{"compound": "α-cristobalite SiO2(101) with 4.9 single silanols per nm²", "system": "band of the antisymmetric C-H stretch of CH3 bonded to Si (6 modes per cell) at the reacting site after the step Hf-O-H* + SiMe3(NMe2) → Hf-O-SiMe3* + HNMe2 (earlier: HfCl4 binds at O-H and loses Cl as HCl, then H2O replaces the grafted group's Cl with OH, releasing HCl (three times)), 1.6 nm² cell", "method": "rev-vdW-DF2", "remark": "another conformer than in r2SCAN+rVV10; the product may have lower forms", "bond length averaged over the stretching bonds [Å]": 1.103}